Simulation summary

1. amorphous Dy0.6Hf0.4O1.46N0.16 on GaN: r²SCAN with hybrid band edges (remark: a learned potential made the glass; 4f levels left out) valence band offset (hole barrier) 0.521 eV
2. P-3m1 NiTe2(0001) on Cmce Ta3I7(001): r²SCAN+rVV10 minimum interfacial distance 3.52 Å, potential step due to the interface dipole 0.02 eV
3. Pm-3m TbMg(111) on C2/m ZnV2O6(201): r²SCAN+rVV10 minimum interfacial distance 1.95 Å, potential step due to the interface dipole -3.28 eV
4. Nb(110)/LaScO3(001): r²SCAN+rVV10 (remark: this method failed a lab check: a work of adhesion's change between two substrates) interfacial cleavage energy 2.08 J m-2, interfacial work of adhesion (bounded above by 2γ of the metal) 2.08 J m-2, contact angle 99 degrees
5. ZnSe/Ga0.0625Al0.9375As heterostructure on a (110) Ga0.0625Al0.9375As substrate: HSE06 + SOC (remark: this method failed a lab check: barrier for electrons) barrier height for electrons going from ZnSe to Ga0.0625Al0.9375As 0.222 eV
6. film of amorphous Hf0.6Ta0.4O2.2 on Ga2AsP: r²SCAN with hybrid band edges (remark: a learned potential made the glass; this method failed its lab check) conduction band offset (Hf0.6Ta0.4O2.2 relative to Ga2AsP) 1.275 eV, valence band offset (hole barrier) 2.821 eV
7. Fm-3m LuS(100) on I41/amd TaBO4(110): r²SCAN+rVV10 (remark: this method failed a lab check: work of separation) work of separation (WoS) 1.60 J m-2
8. Pnma HfSi(110) on I-42m Cu2HgGeS4(110): r²SCAN+rVV10 (remark: this method failed a lab check: work of separation) work of separation (WoS) 1.80 J m-2
9. Pt(001) on GaN(11−20) (wurtzite structure): r²SCAN+rVV10 equilibrium interface separation d_eq 2.00 Å
10. film of crystalline Hf3ZrN4 on amorphous ZrO2, interfacial oxygen 4.5 nm⁻²: r2SCAN meta-GGA (remark: a learned potential made the glass) separated-electrode WF 6.047 eV
11. film of Sc3CoC4 on 6H-SiC(000-1): r²SCAN with HSE06 band edges (remark: this method failed its lab check) barrier height Φ_Bn 0.83 eV, barrier height Φ_Bp 2.08 eV
12. P in place of Si at the interface of NiSi(101) on Si(111), 1.95×10¹⁴ per cm²: HSE06 hybrid DFT (remark: an idealized interface; the same calculation in r2SCAN failed its lab check) E(impurity at interface) − E(impurity in bulk Si) -1.39 eV, bulk-to-interface segregation energy ΔE_seg (NiSi bulk reference) -1.11 eV, ΔE for impurity transfer (bulk Si → bulk NiSi) -0.27 eV, ΔΦ_Bn (doped − undoped) 0.06 eV